Computed values

hexagonal La2O2S (P-3m1), neutral S vacancy, S-rich by r2SCAN -> unrelaxed formation energy 5.30 eV, change of net moment 0.0 μB
tetradymite-type Bi$_2$SeTe$_2$ (R$\bar{3}$m), neutral Vac$_\text{Te}$ defect, tellurium chemical potential at its upper limit by r2SCAN+rVV10 -> unrelaxed formation energy 2.03 eV, change of net moment 0.0 μB
CaAl2O4 (P63), neutral O vacancy, site 6c at 0.12 0.38 0.51, O-rich by r2SCAN -> unrelaxed formation energy 6.87 eV, change of net moment 0.0 μB
Ca4In2O (I41/amd), neutral Ca vacancy, site 8e at 0 0.25 0.13, Ca-rich by r2SCAN -> unrelaxed formation energy 1.52 eV